First-principles data

[our DFT code (PBEsol)] HfO2: the (−111) surface of monoclinic HfO2 with 1 N and 3 H added, and 2 O removed, structure 8e4af6: energy from the start = -1.81 eV
[DFT-r2SCAN] rhombohedral Nd3YTi4O14 (R-3m): volume = 12 Å³/atom
[our DFT code (r2SCAN, Freysoldt)] Sn in Al34Ga12In2N48: (+/−) depth = 0.0231 eV, correlation energy U = 0.0453 eV
[r2SCAN+rVV10] monoclinic SrCl2·2H2O (C2/c): depth of the self-trapped hole's level = 2.95 eV, hole self-trapping energy = 1.09 eV
[VASP (PBEsol)] WSe2 with 30% WS2, doped with 10^20.68 cm⁻³ Nb, grown at 950 °C with anion share 0.7: log10 of the holes per cm³ = 20.68, acceptor level = 0.0881 eV, log10 of the solubility per cm³ = 21.05, supersaturation = -0.252 eV
[DFT-r2SCAN] cubic Sc2OsIr(110) (Fm-3m): work function = 4.2 eV
[our DFT code (r2SCAN)] gallium-doped silicon grown at 1000 °C with a dopant concentration of 10^19.78 cm⁻³: log10 of the holes per cm³ = 19.78
[r2SCAN+rVV10] orthorhombic CsLaCdSe3 (Cmcm): energy of formation = -1.7 eV/atom
[DFT-r2SCAN] rhombohedral Ag3SBr (R3): net moment = 0.0 μB/atom
[DFT-r2SCAN] L12 Pt3Pb: density = 19.19 g/cm³, energy above competing phases = 36 meV/atom, cohesive energy = 5.08 eV/atom, states at Fermi level = 0.29 per eV per atom
[DFT-r2SCAN] tetragonal ScOs4Al8 (I4/mmm): volume = 15 Å³/atom
[Quantum ESPRESSO (PBE, charged gate)] CN|Ge1Si1Ge3Si1|F at −3% strain with 18×10¹² electrons per cm²: Stark shift of the gap = -84 meV, gate voltage = -2.03 V, capacitance-equivalent thickness = 1.76 nm
[DFT-r2SCAN] beta-K2SO4-type Rb2MoO4: density = 3.84 g/cm³, cohesive energy = 4.91 eV/atom; vs measured: density 3.831 g/cm³ (II, orthorhombic, Pmcn setting, X-ray powder diffraction)
[VASP (PBE)] Sb-doped Cu (dilute limit, +0.2 GPa, 380 °C) (remark: positive pressure is hydrostatic tension): solute-vacancy binding energy = 0.508 eV, attempt frequency = 3.14 THz, activation energy of the solute's diffusion = 1.39 eV, log10 of the solute's D in cm²/s = -12.74
[DFT-r2SCAN] hexagonal Rb2Pt3CdTl4 (P6/mmm): energy of formation = -0.3 eV/atom
[DFT-r2SCAN] orthorhombic BaNiGa(001) (Pnma), NM calculation: work function = 2.2 eV
[DFT-PBE] Ca2IrIn (Fm-3m): calculated band gap = 0.0 eV
[DFT-r2SCAN] La3GdO6 (P3m1): density = 7.01 g/cm³, energy above competing phases = 21 meV/atom, cohesive energy = 6.96 eV/atom
[DFT-HSE06] monoclinic Rb2CdBr6 (P21/c): calculated band gap = 2.7 eV
[DFT-r2SCAN] cubic SrMgNi4 (F-43m): net moment = 0.2 μB/atom
[DFT-r2SCAN] L21 Co2HfSi: net moment = 0.5 μB/atom
[our DFT code (PBEsol)] SiO2: α-quartz with 1 N and 1 O added, structure a8b9a8: energy from the start = -0.64 eV
[DFT-PBEsol] orthorhombic BeSiO3 (Aem2): density = 2.67 g/cm³
[DFT-PBE] surface of HO–Si–CH2–Si(O)(O)–NH2 dimers subjected to a strain of −1%: strain and crowding energy = 0.75 eV per dimer